{"compound": "Cd2Tl3AsI4", "space_group": "P-4m2, no. 115", "method": "r2SCAN+rVV10", "net moment [μB/atom]": 0.00}
{"compound": "TiNaH4", "space_group": "P4/nbm, no. 125", "method": "r2SCAN", "volume [Å³/atom]": 9.4}
{"compound": "KMg2Mn2As3", "space_group": "P4mm", "method": "r2SCAN", "largest atomic moment [μB]": 4.06, "magnetisation [T]": 0.00, "lead of parallel spins over the best other order [meV per magnetic atom]": -350}
{"compound": "Tl2Pt3S4", "space_group": "Immm", "method": "r2SCAN+rVV10", "density [g/cm³]": 10.06, "energy above competing phases [meV/atom]": 19, "cohesive energy [eV/atom]": 4.42}
{"compound": "Mg4KSb3", "space_group": "R-3m, no. 166", "method": "PBE", "density [g/cm³]": 3.35, "cohesive energy [eV/atom]": 2.34}
{"compound": "potassium tetrafluorobromate", "space_group": "I4/mcm, no. 140", "method": "HSE06", "computed band gap [eV]": 5.11}
{"compound": "CdCs2I2Cl2", "space_group": "I4/mmm, no. 139", "method": "HSEsol", "energy of formation [eV/atom]": -1.56}
{"compound": "zirconium monohydride", "space_group": "R-3, no. 148", "method": "r2SCAN", "density [g/cm³]": 6.14, "energy above competing phases [meV/atom]": 66, "cohesive energy [eV/atom]": 4.43, "states at Fermi level [per eV per atom]": 0.27}
{"compound": "calcium azide", "space_group": "I422, no. 97", "method": "r2SCAN", "volume [Å³/atom]": 13.2}
{"compound": "ScMgTe2", "space_group": "R3m, no. 160", "method": "r2SCAN", "remark": "the magnetic order is undecided", "net moment [μB/atom]": 0.23}
{"compound": "rubidium hexafluorophosphate", "space_group": "P6_3mc, no. 186", "method": "r2SCAN", "net moment [μB/atom]": 0.00}
{"compound": "MgLiF3", "space_group": "R3c, no. 161", "method": "PBE0", "net moment [μB/atom]": 0.00}